formula & space group & system & theory & remark & highest-frequency Γ mode without LO–TO splitting [1/cm] \\
\hline
NbPt3 & Pm-3m & on the lattice of NbRh3 & hybrid DFT (HSE06) & without LO-TO splitting & 219 \\
In1 Sc2 Te2 Y1 & No. 99 & +1.6% (001) biaxial strain, out-of-plane dimension fixed & PET-OMat-S (machine-learned potential) & without LO-TO splitting & 232 \\
Ag4 Al1 & No. 71 & pressure: 5 GPa & PET-OMAD-S (machine-learned potential) & without LO-TO splitting & 234 \\
Mo2 Ta2 W1 & No. 107 & - & PET-OMat-S (machine-learned potential) & without LO-TO splitting & 242 \\
Hf2ZrTe3H6 & Cm & - & PET-OMAD-S (machine-learned potential) & without LO-TO splitting & 1351 \\
Mn3Pt2 & P4/mmm & -1% uniaxial strain along [100] & PET-OMat-S (machine-learned potential) & not the ground state; without LO-TO splitting & 244 \\
HfSiC2 & P63mc & - & PET-MAD-S 1.6 (machine-learned potential) & without LO-TO splitting & 891 \\
Al4 Cu1 Ir2 & No. 166 & applied [1-100]–[11-20] shear of +2.25% & DFT (r2SCAN) & without LO-TO splitting & 373 \\
Ga1 Rh2 Zr1 & No. 139 & - & HISS & without LO-TO splitting & 234 \\
S5 Se1 Sn3 & No. 156 & - & r²SCAN+D3(BJ) & without LO-TO splitting & 366 \\
Au2 Hf1 Ti1 & No. 99 & - & DFT (r2SCAN) & without LO-TO splitting & 253 \\
Al2 As1 P1 & No. 26 & pressure: 2 GPa & DFT-PBEsol & without LO-TO splitting & 437 \\